Calculated properties

GaInAsSb(110) slab in P4mm, 16.1 Å thick; TM; work function: 4.2 eV
InZnAuSc(110) slab in F-43m, 7.0 Å thick; PBEsol; work function: 4.3 eV
IrFe7(100) slab in I4/mmm, 8.0 Å thick; PBEsol; work function: 5.0 eV
ThCr2Si2-type Rh2SrAs2(101) slab, 7.6 Å thick; PBEsol; work function: 4.0 eV
Ag6La5Sr, film with its surfaces parallel to the (010) planes, t_film ≈ 8 Å, surface ∥ parent {110}_cubic, outermost Ag → Cu; MS-PBEl; work function: 2.6 eV
Cu2AuY3Mg3(10-10) slab in P-62m, 12.8 Å thick; PBEsol; work function: 3.2 eV
Ni4Pd(100) slab in C2/m, 3.6 Å thick; PBEsol+SOC; work function: 4.9 eV
Ir4Ru(10-11) slab in R-3m, 4.7 Å thick; PBEsol; work function: 5.4 eV